With DFT-r2SCAN, we obtain for the (110) surface of Y3Ag2Al intermetallic [P4/mmm] (5.0 Å slab) a workfunction of 3.30 eV.